Ga4NP3 (space group P-4m2, #115)
functional: SevenNet-l3i5+D3(BJ) (machine-learned potential)
formation energy: -0.29 eV/atom

Ti3MoSi2Ge2 (space group Pmm2, #25)
functional: DFT-PBEsol
formation energy: -0.45 eV/atom

Li5Pt (space group P4/mmm, #123)
functional: hybrid DFT (HSE06)
formation energy: -0.25 eV/atom

Mg3La3Cu2AuZn3 (space group Imm2, #44)
functional: hybrid DFT (HSE06)
formation energy: -0.36 eV/atom

CrFe4Cu (space group F-43m, #216)
functional: PET-OMat-S (machine-learned potential)
formation energy: 0.17 eV/atom

NbCuZn (space group Cmcm, #63)
functional: DFT (LDA)
formation energy: 0.03 eV/atom

CsAlO2 (cesium aluminate) (space group I4_1/amd, #141)
functional: DFT (r2SCAN)
formation energy: -2.82 eV/atom

Mn2Co3RuSn2 (space group Fmmm, #69)
functional: DFT (r2SCAN)
formation energy: -0.06 eV/atom